Calculated properties

hafnium silicide (Hf2Si) in I4/mcm, Zr atom occupying a Hf lattice site (Zr_Hf), sublattice concentration 1/16 by OFR2 (remark: doubtful: it includes the strain energy of another functional's geometry) => ΔE_sub -0.05 eV